Calculated properties

Compound	Case	Theory	Mean bond length ⟨r⟩ of the stretching bonds [Å]
α-cristobalite SiO2(101) with 4.9 single silanols per nm²	band of the O-H stretch of weakly hydrogen-bonded OH bonded to Si (the higher in wavenumber of 2 such; 2 modes per cell) at the reacting site before the step Ge-O-H* + HfCl4 → Ge-O-HfCl3* + HCl (earlier: GeCl4 binds at O-H and loses Cl as HCl, then H2O replaces the grafted group's Cl with OH, releasing HCl (three times)), 1.6 nm² cell	rev-vdW-DF2	0.976